Computed values

* Cu5Zn2Ge (I4/mmm, no. 139): revTPSS cell volume per atom 12.2 Å^3/atom
* MgZn2BeO4 (I-42m, no. 121): r2SCAN meta-GGA bulk elastic modulus 158 GPa
* BiAlTeO6 (P-31c): r2SCAN+rVV10 magnetic moment 0.00 μB/atom
* KTlSiSe3 (C2/m): r2SCAN+rVV10 energy of the next band above the CBM at the same k-point, relative to the CBM 1.34 eV, smallest separation ΔE_min to the next band for near-edge hole states 0.12 eV, m_h* along the lightest direction 0.52 m0, largest principal effective mass of holes 3.45 m0, abs(E_v↑ − E_v↓) 0.00 eV, energy separation to the next band at the valence band maximum 0.31 eV
* Ba2YF7 (C2/c): r2SCAN0 magnetic moment 0.00 μB/atom
* AlSiTe (R-3m, no. 166): HSE06+D3 κ_ph(300 K) along a from HSE06 Boltzmann transport calculations 30.57 W/m·K, κ_L along b at 300 K (BTE, HSE06) 30.57 W/m·K, HSE06 κ_ph(300 K) along the crystallographic c axis from the Peierls–Boltzmann equation 3.78 W/m·K, four-phonon scattering fraction for heat-carrying phonons at 300 K (BTE, HSE06) 9.9 %, HSE06 BTE lattice thermal conductivity κ_L in the best-conducting direction at 300 K 30.57 W/m·K, Λ_50 at 300 K (phonon BTE, HSE06) 83.9 nm
* cubic magnesium germanide: r2SCAN meta-GGA D_calc 3.14 g cm⁻³, ΔE vs. competing phases -103 meV atom⁻¹, atomisation energy per atom 2.79 eV per atom; vs experiment: density = 3.086 g/cm³
* palladium selenate (C2/c, no. 15), (110) face: r2SCAN+rVV10 surface energy γ 0.53 J/m2
* Zn2GeS4 (I-42m): Boltzmann equation in r2SCAN+rVV10 fraction of the phonon thermal conductivity carried by interband tunneling at 300 K (r2SCAN BTE) 0.63 %, max-to-min anisotropy ratio of the phonon thermal conductivity at 300 K from r²SCAN BTE calculations 1.67, κ_lat along the lowest-conductivity axis (T = 300 K, BTE, r²SCAN) 10.05 W/m·K, average phonon linewidth-to-frequency ratio at 300 K from the Boltzmann transport equation with r2SCAN 1.23 %, direction-averaged lattice thermal conductivity κ_L at 300 K from dispersion-corrected r2SCAN 12.29 W/m·K
* Tl4Si5O12 (C2/c): r2SCAN meta-GGA magnetic moment 0.00 μB/atom
* Y2Se (Cmcm): r2SCAN meta-GGA elastic shear modulus 38 GPa, elastic modulus (E) 95 GPa
* Ti2SnO6 (P4_2/mnm, no. 136): DD-r2SCANH with spin-orbit coupling smallest vertical gap relative to the band gap E_g, both from DD-r2SCANH 0.00 eV
* Sc5Sn3 (P63/mcm): r2SCAN meta-GGA (remark: the magnetic order is undecided) magnetic moment 0.03 μB/atom
* Hf2ZnN (Cmcm, no. 63): r2SCAN+rVV10, with independent particles imaginary part of the film's refractive index at 193 nm 1.79, refractive index n of the film at 193 nm 1.94, film thickness required to reach an optical density of 3 at 193 nm 59 nm
* HfTe4Cl6 (P-1, no. 2), (011) face: r2SCAN+rVV10 surface energy γ 0.19 J/m2
* ScWO4 (Cmmm, no. 65): Boltzmann equation in r2SCAN+U relative contribution of phonon coherences to the lattice thermal conductivity at 300 K (BTE, r2SCAN+U) 1.63 %, mean relative phonon linewidth at 300 K (r2SCAN+U) 1.6 %
* Y2CuSn6 (Cmmm): the Boltzmann equation for a metal (r2SCAN, scaled by Ziman's formula, with PBEsol's spin-orbit correction) Ziman resistivity ρ_e-ph at T = 77 K (r²SCAN plus SOC correction, if any) 4.08 μΩ cm
* Mg2Sn2As3P (C2): G0W0@r2SCAN G0W0 onset of fast impact ionisation for electrons 5.14 eV, theoretical G₀W₀ bandgap E_g entering the impact ionisation rates 1.62 eV, onset of fast hole impact ionization (II) in one-shot GW 3.6 eV, G_0W_0 lifetime τ_e at E − E_CBM = 15 eV 0.46 fs
* Mg2ZnS3 (Cmc2_1, no. 36), temperature: 300, grain: 20, mass of: Zn, mass: 112.4: Boltzmann equation in r2SCAN, with Zn's mass set to 112.4 share of κ_lat due to interband phonon tunnelling at 300 K (r2SCAN, Boltzmann equation, mass substitution on one element) 1.35 %, four-phonon contribution to the total scattering rate of heat-carrying phonons at 300 K with one element's mass modified (BTE, r2SCAN) 7.8 %, phonon MFP at 50% κ_L accumulation at 300 K from the r2SCAN BTE with the atomic mass of one element modified 224.0 nm, κ_L along a at 300 K (BTE, r2SCAN, one element's mass modified) 10.07 W/m·K, r2SCAN lattice thermal conductivity κ_lat in the b direction at 300 K from the Boltzmann transport equation with one element's mass altered 10.32 W/m·K, c-axis lattice thermal conductivity at 300 K from the Boltzmann transport equation in r2SCAN with the atomic mass of one element altered 12.77 W/m·K
* Ag2BeSiTe4 (I-4, no. 82): r2SCAN+rVV10 theoretical E_g (direct) 1.40 eV
* cubic SrNbO3, bands: r2scan, kelvin: 600: r2SCAN+DMFT on the frontier bands at 600 K, paramagnetic theoretical electronic gap of the paramagnetic phase from dynamical mean-field theory applied to the frontier bands 0.0 eV, effective mass enhancement m*/m_b (DFT+DMFT, frontier-band model) 1.4
* Mg2ZnO3 (P-3m1, no. 164): r2SCAN meta-GGA elastic shear modulus 104 GPa, elastic modulus (E) 261 GPa
* Cu2Ga2TeSe3 (C2): r2SCAN meta-GGA magnetic moment 0.00 μB/atom
* Ti2BC (Cmcm, no. 63): r2SCAN meta-GGA cell volume per atom 10.5 Å^3/atom